Simulation summary

## the aqueous equilibrium C2H4N3⁺ ⇌ C2H3N3 + H⁺, ligand, in any protonation state: 1,2,3-triazole
PBE0-D3(BJ)/SMD//B3LYP-D4 with no outer waters and a literature proton hydration energy results
remark: the same calculation in ωB97M-V/SMD missed its lab check; the method's mean absolute error on like measurements is 3.8 log units
acid dissociation constant (pKa) at 25 °C: 0.1

## [Sb(C2O4)(OH)(H2O)] = [Sb(C2O4)(OH)2]⁻ + H⁺ in aqueous solution, ligand, in any protonation state: oxalate
DLPNO-CCSD(T)/CBS//B3LYP-D4 plus ωB97M-V/SMD solvation with no outer waters and a literature proton hydration energy results
remark: the same calculation in ωB97M-V/SMD missed its lab check; the method's mean absolute error on like measurements is 4.4 log units
acid dissociation constant (pKa) at 25 °C: 3.5

## [Ce(C5H7O2)(H2O)6]2+ = [Ce(C5H7O2)(OH)(H2O)5]+ + H+ (aqueous), ligand, in any protonation state: acetylacetonate
r2SCAN-D4/SMD//B3LYP-D4 with 12 explicit outer waters results
remark: the same calculation in ωB97M-V/SMD missed its lab check; the method's mean absolute error on like measurements is 2.6 log units; Ce's f orbital was held fixed, which can move it by several kJ/mol
acid dissociation constant (pKa) at 25 °C: 6.5

## [FeF(H2O)5]2+ = [FeF(OH)(H2O)4]+ + H+ (aqueous)
ωB97M-V/SMD//B3LYP-D4 with no outer waters and a literature proton hydration energy results
remark: this method missed its lab check; the method's mean absolute error on like measurements is 4.1 log units
acid dissociation constant (pKa) at 25 °C: -4.0
standard reaction free energy ΔG° at 25 °C: -22.9 kJ/mol

## aqueous H⁺ dissociation ([Fe(OH)2(H2O)4] = [Fe(OH)3(H2O)]⁻ + 2 H2O + H⁺)
r2SCAN-D4/SMD//B3LYP-D4 with 12 explicit outer waters results
remark: the same calculation in ωB97M-V/SMD missed its lab check; the method's mean absolute error on like measurements is 2.6 log units
acid dissociation constant (pKa) at 25 °C: 11.0